Computed values

1. Au3Cu (Pm-3m): optB86b-vdW lowest optical phonon frequency at Γ (imaginary shown as negative) 83.02 cm^-1